rev-vdW-DF2 predicts that Ru(tmm)(CO)3 adsorbed on Al-terminated RuAl(100) precovered with 5.0 C2H5 per nm² (1.61 nm² cell, tmm: trimethylenemethane) has a maximum Ru–C bond distance in the adsorbate of 2.25 Å, a d(C–C) in the adsorbate of 1.44 Å and an intramolecular C–O bond length of the adsorbed species of 1.15 Å.
rev-vdW-DF2 predicts that Ru(Me-amd)2(CO)2 adsorbed on Ru(0001) precovered with 13.2 Al per nm² (1.59 nm² cell, Me-amd: N,N'-dimethylacetamidinate) (remark: the search may have missed a lower arrangement of the layer) has a maximum Ru–C bond distance in the adsorbate of 2.19 Å and a maximum C–O bond distance in the adsorbate of 1.30 Å.